Computed values

Q: What does SCAN give for Zr$_2$IrRu$_3$ [R$\bar{3}$m] (+1.5% biaxial strain parallel to (0001), zero out-of-plane strain) (remark: doubtful: the average over energy may be far from the value at the Fermi level itself, and can even change the other way)?
A: The density of states within about 0.2 eV of the Fermi level is 1.119 states/eV per atom.

Task: estimate the PBEsol result for WSi$_3$C$_4$ [R3m].
Answer: calculated band gap 0.00 eV

Q: What does rVV10 give for C$_{14}$H$_4$F$_6$N$_4$ [P$\bar{1}$]?
A: The shear modulus (Hill average) is 5.53 GPa, the Young's modulus (Hill average) is 14.80 GPa and the Poisson's ratio (Hill average) is 0.337.

Task: estimate the PBEsol result for ZnCoCr$_3$AlSe$_8$ [R3m] (remark: not the ground state).
Answer: density of states within about 0.4 eV of the Fermi level 0.434 states/eV per atom, spin polarisation near the Fermi level -5.37 % and largest spin moment on one atom 2.933 μB

Q: What does MN15-L give for Cs2TiF2I4 [C2/m] (remark: doubtful)?
A: The mean electron effective mass is 2.08 electron masses.

Q: What does HSE06 give for a sheet of InI$_3$?
A: The calculated smallest direct gap is 2.975 eV and the hole mass (harmonic mean over directions) is 0.617 m_e.

Task: estimate the HSE06 result for SrMnZnAs [P4/nmm].
Answer: calculated band gap 0.00 eV

Task: estimate the r2SCAN result for Cd$_2$SiTe$_4$ [I$\bar{4}$2m].
Answer: elastic Debye temperature 158.2 K

Q: What does r2SCAN+D3(BJ) give for C$_{14}$H$_4$S$_{12}$ [P$\bar{1}$] (under an applied pressure of 2 GPa)?
A: The longest distance from C to its first shell of neighbours is 1.353 Å and the change in volume is -10.22 %.

Task: estimate the PBE0 result for BeZnHg3Te5 [Pm] (-1% biaxial strain in the (001) plane).
Answer: calculated smallest direct gap 1.386 eV

Task: estimate the r2SCANh result for Hf$_4$TiS$_5$Se$_5$ [P3m1] (remark: doubtful: the run may have ended in a false, metastable or unconverged electronic or spin state).
Answer: calculated band gap 0.55 eV

Q: What does PET-MAD-S 1.6 (machine-learned potential) give for Ta$_2$WSiC$_4$ [P3m1] (biaxial ε$_∥$ = +2.25%, (0001) plane)?
A: The volume is 13.2 Å³ per atom.